DFT results

[PBEsol ΔSCF on r²SCAN+rVV10 geometries] H-terminated Ge(100)-(2×1) (one H per dimer atom), F atom (in F2N; bonded to N; one of 2 alike) of reacted NF3 (split into F2N (on Ge) and F (on Ge)), adsorbed at a surface density of 0.78 × 10¹⁴ per cm² (remark: other products may be lower; less sure, as electrons probably drifted into a level that the hole pulls down): F 1s binding energy (referenced to the vacuum level of the adsorbate-free surface, calibrated to one measured line) = 690.42 eV
[r²SCAN ΔSCF on HSE06 geometries] La-incorporated HfO2/SiO2 on Si(001), added F atom (bonded to 1 Si at 1.66 Å and 2 La at 2.67 to 2.68 Å; at the SiO2/HfO2 interface nearest the channel's upper face) at an O vacancy with added F (charge +1; at the SiO2/HfO2 interface nearest the channel's upper face) in a stack (remark: atoms' shifts narrowly missed their lab check; one small model of the interface; a final state kept from drawing electrons into an empty level): F 1s BE (vs. Si VBM, calibrated to one measured peak) = 687.90 eV
[r²SCAN ΔSCF on r²SCAN+rVV10 geometries] uncovered (111) face of platinum, F atom (in FN; bonded to N) of reacted NF3 (split into FN (on Pt) and 2 × F (on Pt)), adsorbed at a surface density of 0.94 × 10¹⁴ per cm² (remark: its lab check passed, but had no case like this; other products may be lower): F 1s core-level binding energy (CLBE, Fermi-level reference, aligned to one measured peak) = 684.77 eV
[r²SCAN ΔSCF on r²SCAN+rVV10 geometries] bare Al(111), F atom (bonded to C; one of 2 alike) of intact adsorbed CF2, coverage 0.91 per nm² (remark: its lab check passed, but had no case like this; at best metastable, as a reacted form is lower): F 1s core-level binding energy (CLBE, Fermi-level reference, aligned to one measured peak) = 685.60 eV